{"formula": "ordered Na1.5Li0.5Se", "sg": "P-4m2", "xc": "DFT-r2SCAN", "formation energy [eV per atom]": -1.28}
{"formula": "Ca2 O6 Sn1 Ti1", "sg": "Fm-3m", "xc": "MS2", "formation energy [eV per atom]": -2.80}
{"formula": "Au1 Sn1", "sg": "P21/m", "expt.": "Au1 Sn1 (hexagonal, P63/mmc): formation enthalpy -30.5 kJ/mol (298 K)", "xc": "DFT-PBEsol", "formation energy [eV per atom]": -0.19}
{"formula": "HfV3Ga2C2", "sg": "P3m1", "xc": "DFT-HSE06", "formation energy [eV per atom]": -0.62}
{"formula": "Bi1 La1 Na2 S2 Te2", "sg": "P2/m", "xc": "DFT-HSE06", "remark": "doubtful: it includes the strain energy of another functional's geometry", "formation energy [eV per atom]": -1.24}
{"formula": "Ca2 Cu1 S3", "sg": "Immm", "xc": "DFT-PBEsol", "formation energy [eV per atom]": -1.44}
{"formula": "Mn1 Ni4 Sc1", "sg": "F-43m", "xc": "AM05", "remark": "doubtful: it includes the strain energy of another functional's geometry", "formation energy [eV per atom]": -0.28}
{"formula": "Ag1 Li1 S1", "sg": "Cmme", "xc": "DFT-HSE06", "formation energy [eV per atom]": -0.81}
{"formula": "CaYCuSe3", "sg": "Cmcm", "xc": "r2SCAN+SOC", "remark": "doubtful: it includes the strain energy of another functional's geometry", "formation energy [eV per atom]": -1.74}
{"formula": "In3Al2P2Bi3", "sg": "R3m", "xc": "DFT (LDA)", "formation energy [eV per atom]": 0.03}
{"formula": "ferruccite (NaBF4)", "expt.": "formation enthalpy -1843.5 kJ/mol (298 K)", "xc": "DFT-r2SCAN", "formation energy [eV per atom]": -3.18}
{"formula": "Ag1 Ga1 Y4", "sg": "P4/mmm", "xc": "rSCAN", "remark": "doubtful: it includes the strain energy of another functional's geometry", "formation energy [eV per atom]": -0.32}
{"formula": "Cu2 Mn1 Se4 Zr1", "sg": "Fmm2", "xc": "DFT-HSE06", "formation energy [eV per atom]": -0.86}
{"formula": "Ir5 Ni1", "sg": "P4/mmm", "xc": "SevenNet-0 (machine-learned potential)", "formation energy [eV per atom]": 0.04}
{"formula": "BaSr", "sg": "P63/mmc", "xc": "PET-MAD-S 1.6 (machine-learned potential)", "formation energy [eV per atom]": 0.02}
{"formula": "Ga3AlAs4", "sg": "Pmm2", "xc": "PET-MAD-S 1.6 (machine-learned potential)", "formation energy [eV per atom]": -0.49}